Computed values

KLaS<sub>2</sub> (potassium lanthanum sulfide) (#166) (+3% uniaxial strain along [1-100]) was studied in SOGGA (remark: without LO-TO splitting), where its top optical phonon equals 234 cm-1.
Within LDA (VWN), ZrSn<sub>2</sub>S<sub>2</sub>Se<sub>4</sub> (#156) (+2.4% uniaxial strain along [0001]) is found to have a calculated band gap of 0.4 eV.
Within OFR2, NbNi<sub>2</sub>Mg (#123) is found to have an energy of formation of -0.1 eV/atom.
Within HSE06, hexagonal La2O3 (P-3m1) (-0.75% uniaxial strain along [1-100]) is found to have a calculated smallest direct gap of 5.405 eV, an energy relative to the unstrained cell of 0.275 meV/atom and a uniaxial stress, positive in tension of -0.638 GPa. As measured, La2O3 (C-form, Ia-3) has an optical gap of 5.6 eV (film, onset of strong absorption, UV absorption edge).
Ti2PtAgAl2 (P-6m2) was studied in r2SCAN, where its volume equals 16 Å³/atom.
Rb<sub>2</sub>NaCaF<sub>6</sub> (#225) (at 6 GPa) was studied in vdW-DF2, where its volume equals 16 Å³/atom.
W<sub>4</sub>C<sub>2</sub>SiGe (#187) (on the lattice of Ta4C2SiGe) was studied in HSE06, where its calculated band gap equals 0.0 eV.
In2Al3P5 (I-4m2) (on the lattice of In2Al3As5) was studied in revPBE0, where its calculated smallest direct gap equals 2.785 eV.
CsRb<sub>2</sub>KS<sub>2</sub> (#115) was studied in r2SCAN, where its lattice constant a equals 5.510 Å, its lattice constant c equals 7.790 Å, its density equals 2.858 g/cm³, its mean distance to the nearest neighbour equals 3.355 Å, its shortest distance from K to its first shell of neighbours equals 3.314 Å and its longest distance from K to its first shell of neighbours equals 3.314 Å.
Within r²SCAN+rVV10, MgZn<sub>3</sub>Te<sub>3</sub>Se (#38) is found to have a hole mass (harmonic mean over directions) of 0.299 m_e.
Ca<sub>2</sub>Co<sub>4</sub>B<sub>4</sub>ON (#65) (-1.2% uniaxial strain along [100]) was studied in LDA, where its calculated band gap equals 0.0 eV.
Within r2SCAN, V<sub>2</sub>NbSb (#40) (on the lattice of Ti2NbSb) (remark: doubtful) is found to have a phonon-limited resistivity at 300 K of 213 μΩ cm.